First-principles data

Task: estimate the r²SCAN result for Mg5NiAg (space group P4/mmm).
Answer: interband ε2 (3 eV) 6.0 and interband ε2 (5 eV) 2.0

Q: What does r²SCAN give for As₄Ca₂MgPd₃ (space group P4̄m2, No. 115)?
A: The interband ε2 (0.5 eV) is 53, the interband ε2 (0.75 eV) is 33, the interband ε2 (1 eV) is 24, the interband ε2 (1.25 eV) is 18, the interband ε2 (1.5 eV) is 14 and the interband ε2 (2 eV) is 5.8.

Q: What does r2SCAN+rVV10 give for Ca₃PSb (space group Pmma, No. 51)?
A: The interband ε2 (3 eV) is 9.4 and the interband ε2 (5 eV) is 7.2.

Task: estimate the r²SCAN result for Fe₂IrMn (space group P4/mmm, No. 123).
Answer: interband ε2 (3 eV) 20 and interband ε2 (5 eV) 7.8

Task: estimate the r²SCAN result for Ti2Rh3Sn (space group P-3m1).
Answer: interband ε2 (0.5 eV) 74, interband ε2 (0.75 eV) 45, interband ε2 (1 eV) 22, interband ε2 (1.25 eV) 20, interband ε2 (1.5 eV) 19 and interband ε2 (2 eV) 17

Q: What does r²SCAN give for Al₃Pt₂ (space group P3̄m1, No. 164)?
A: The interband ε2 (0.5 eV) is 16, the interband ε2 (0.75 eV) is 9.4, the interband ε2 (1 eV) is 12, the interband ε2 (1.25 eV) is 13, the interband ε2 (1.5 eV) is 11 and the interband ε2 (2 eV) is 9.2.

Task: estimate the r²SCAN result for IrNbTi₃ (space group P1̄, No. 2).
Answer: interband ε2 (3 eV) 18 and interband ε2 (5 eV) 11

Q: What does r²SCAN give for BNiTa (space group P2₁/m, No. 11)?
A: The interband ε2 (0.5 eV) is 39, the interband ε2 (0.75 eV) is 28, the interband ε2 (1 eV) is 27, the interband ε2 (1.25 eV) is 26, the interband ε2 (1.5 eV) is 29 and the interband ε2 (2 eV) is 26.

Q: What does r²SCAN give for AlCuNi₂ (space group P4/mmm, No. 123)?
A: The interband ε2 (0.5 eV) is 36, the interband ε2 (0.75 eV) is 64, the interband ε2 (1 eV) is 66, the interband ε2 (1.25 eV) is 44, the interband ε2 (1.5 eV) is 32 and the interband ε2 (2 eV) is 17.

Q: What does r²SCAN give for La₂Pt₉Y (space group R3̄m, No. 166)?
A: The interband ε2 (3 eV) is 14 and the interband ε2 (5 eV) is 8.0.

Task: estimate the r²SCAN result for MoSi₄Ti (space group C2/m, No. 12).
Answer: interband ε2 (3 eV) 15 and interband ε2 (5 eV) 18

Task: estimate the r²SCAN result for SrMg9Zn2 (space group I41/amd).
Answer: interband ε2 (0.5 eV) 99, interband ε2 (0.75 eV) 99, interband ε2 (1 eV) 90, interband ε2 (1.25 eV) 62, interband ε2 (1.5 eV) 41 and interband ε2 (2 eV) 19

Task: estimate the r2SCAN+rVV10 result for RbYCuSe3 (space group P21/m).
Answer: interband ε2 (3 eV) 2.0 and interband ε2 (5 eV) 3.7

Q: What does r²SCAN give for Cu₂Si₂Ti (space group I4/mmm, No. 139)?
A: The interband ε2 (0.5 eV) is 63, the interband ε2 (0.75 eV) is 43, the interband ε2 (1 eV) is 37, the interband ε2 (1.25 eV) is 31, the interband ε2 (1.5 eV) is 28 and the interband ε2 (2 eV) is 24.

Q: What does r²SCAN give for B₆MgTa₂ (space group P6/mmm, No. 191)?
A: The interband ε2 (3 eV) is 14 and the interband ε2 (5 eV) is 9.3.

Task: estimate the r²SCAN result for AgAuCu₂ (space group Fm3̄m, No. 225).
Answer: interband ε2 (3 eV) 5.5 and interband ε2 (5 eV) 3.8

Q: What does r²SCAN give for AuIn₂ (space group C2/m, No. 12)?
A: The interband ε2 (0.5 eV) is 72, the interband ε2 (0.75 eV) is 47, the interband ε2 (1 eV) is 37, the interband ε2 (1.25 eV) is 33, the interband ε2 (1.5 eV) is 38 and the interband ε2 (2 eV) is 30.

Task: estimate the r²SCAN result for BCrMo (space group Pnma, No. 62).
Answer: interband ε2 (3 eV) 21 and interband ε2 (5 eV) 15

Q: What does r2SCAN+rVV10 give for Ag₂Br₈NaPt (space group P2/m, No. 10)?
A: The interband ε2 (0.5 eV) is 7.6, the interband ε2 (0.75 eV) is 1.5, the interband ε2 (1 eV) is 0.90, the interband ε2 (1.25 eV) is 1.3, the interband ε2 (1.5 eV) is 1.9 and the interband ε2 (2 eV) is 2.5.

Task: estimate the r²SCAN result for In₅Mg (space group P4/mmm, No. 123).
Answer: interband ε2 (3 eV) 4.3 and interband ε2 (5 eV) 0.87

Task: estimate the r²SCAN result for AlSr₆Zn₅ (space group Cmmm, No. 65).
Answer: interband ε2 (3 eV) 4.0 and interband ε2 (5 eV) 4.6

Task: estimate the r²SCAN result for AuCaRhSi₂ (space group I4̄m2, No. 119).
Answer: interband ε2 (3 eV) 7.8 and interband ε2 (5 eV) 6.6

Q: What does r²SCAN give for Au₃NbPd₄ (space group I4/mmm, No. 139)?
A: The interband ε2 (3 eV) is 18 and the interband ε2 (5 eV) is 4.8.

Q: What does r²SCAN give for AgCaSi (space group P6̄m2, No. 187)?
A: The interband ε2 (0.5 eV) is 9.9, the interband ε2 (0.75 eV) is 17, the interband ε2 (1 eV) is 7.6, the interband ε2 (1.25 eV) is 7.8, the interband ε2 (1.5 eV) is 18 and the interband ε2 (2 eV) is 16.

Q: What does r²SCAN give for BaCa₃Pd (space group Pm3̄m, No. 221)?
A: The interband ε2 (0.5 eV) is 36, the interband ε2 (0.75 eV) is 31, the interband ε2 (1 eV) is 22, the interband ε2 (1.25 eV) is 21, the interband ε2 (1.5 eV) is 15 and the interband ε2 (2 eV) is 7.7.

Task: estimate the r²SCAN result for Nb₆ScSn₅ (space group R3̄m, No. 166).
Answer: interband ε2 (0.5 eV) 73, interband ε2 (0.75 eV) 51, interband ε2 (1 eV) 41, interband ε2 (1.25 eV) 31, interband ε2 (1.5 eV) 27 and interband ε2 (2 eV) 19

Q: What does r²SCAN give for Al₃C₃Mo₂V₄ (space group C2/c, No. 15)?
A: The interband ε2 (0.5 eV) is 53, the interband ε2 (0.75 eV) is 25, the interband ε2 (1 eV) is 18, the interband ε2 (1.25 eV) is 17, the interband ε2 (1.5 eV) is 21 and the interband ε2 (2 eV) is 14.

Task: estimate the r²SCAN result for Th2OsPt3Si4 (space group P-4m2).
Answer: interband ε2 (3 eV) 16 and interband ε2 (5 eV) 11

Task: estimate the r²SCAN result for LaCuC (space group C2/m).
Answer: interband ε2 (3 eV) 8.0 and interband ε2 (5 eV) 5.5

Task: estimate the r²SCAN result for Ca₂Pd₄Sb₃Sn (space group P4̄m2, No. 115).
Answer: interband ε2 (3 eV) 7.5 and interband ε2 (5 eV) 6.8

Q: What does r²SCAN give for Ba₁₀Ge₇O₃ (space group P6̄m2, No. 187)?
A: The interband ε2 (0.5 eV) is 13, the interband ε2 (0.75 eV) is 18, the interband ε2 (1 eV) is 11, the interband ε2 (1.25 eV) is 8.2, the interband ε2 (1.5 eV) is 6.7 and the interband ε2 (2 eV) is 5.6.

Task: estimate the r²SCAN result for NbTa₁₄Zr (space group Cmmm, No. 65).
Answer: interband ε2 (0.5 eV) 51, interband ε2 (0.75 eV) 17, interband ε2 (1 eV) 11, interband ε2 (1.25 eV) 9.9, interband ε2 (1.5 eV) 8.4 and interband ε2 (2 eV) 6.0